{"compound": "film of chromium(110) on lithium oxide (111)", "method": "r2SCAN+rVV10 with HSE06 band edges", "electron barrier [eV]": 5.08}
{"compound": "hafnium dihydride (101)/silica(100) (P4_12_12), lattice match 2", "method": "r2SCAN+rVV10 with HSE06 band edges", "remark": "this method failed a lab check: a barrier's change between two metals on one substrate", "electron barrier [eV]": 3.50, "hole barrier [eV]": 4.06}
{"compound": "body-centered cubic tungsten(110)/Sr2PdO3(001)", "method": "r2SCAN+rVV10 with HSE06 band edges", "remark": "this method failed a lab check: a barrier's change between two metals on one substrate", "electron barrier [eV]": 0.372, "hole barrier [eV]": 1.66}
{"compound": "Sc on Ge(110)", "method": "r2SCAN with HSE06 band edges", "electron barrier [eV]": 0.469, "hole barrier [eV]": 0.184}
{"compound": "RbTmS2(10-11)/hexagonal molybdenum ditelluride (0001), lattice match 2", "method": "r2SCAN+rVV10", "work of separation [J/m²]": 0.214, "shortest distance across [Å]": 3.46, "interface dipole [eV]": -0.878}
{"compound": "I4/mmm Ba2ZrS4(001) on Fd-3m C(100)", "method": "r2SCAN+rVV10", "work of separation [J/m²]": 0.793, "shortest distance across [Å]": 1.84, "interface dipole [eV]": -2.21}
{"compound": "KTaxSb1−xO3 (x = 0.75)/yttrium indium oxide heterojunction, pseudomorphic on YInO3(001)", "method": "a dielectric-dependent hybrid + SOC", "remark": "this method failed a lab check: barrier for electrons", "electron barrier from the first layer into the second [eV]": 1.14}
{"compound": "hexagonal boron nitride (0001)/lead sulfide (100) junction", "method": "r2SCAN+rVV10 with HSE06 band edges", "valence offset (film less substrate) [eV]": -2.28, "conduction offset (film less substrate) [eV]": 2.80}
{"compound": "antimony(01-12)/ML palladium diselenide", "method": "r2SCAN+rVV10", "unrelaxed work of separation [J/m²]": 0.358, "spacing [Å]": 3.16, "work function of the contact [eV]": 4.25, "change of vacuum level on adding the sheet [eV]": 0.275}
{"compound": "LiGa(100)/Cu2CdSiTe4(001)", "method": "r2SCAN+rVV10 with HSE06 band edges", "remark": "this method failed a lab check: a barrier's change between two metals on one substrate", "electron barrier [eV]": 0.447, "hole barrier [eV]": 0.693}
{"compound": "Mo3B2(110)/trinickel phosphide (101), lattice match 3", "method": "r2SCAN+rVV10", "work of separation [J/m²]": 4.84, "shortest distance across [Å]": 1.99, "contact potential [eV]": -0.156}
{"compound": "Ba2HfS4(001)/nickel titanate (10-11) junction", "method": "r2SCAN+rVV10 with HSE06 band edges", "valence offset (film less substrate) [eV]": 0.828, "conduction offset (film less substrate) [eV]": -1.71}